First-principles data

compound & system & method & remark & electronic adsorption energy ΔE$_{ads}$, exothermic negative [eV] \\
\hline
HfCp(NMe2)3 adsorbed on α-quartz SiO2(0001) with 9.7 geminal silanols per nm² & intact molecule, surface coverage 0.70 nm^-2 & r2SCAN+rVV10 & this method missed its lab check; at best metastable, as a reacted form is lower in r2SCAN+rVV10 & -0.85 \\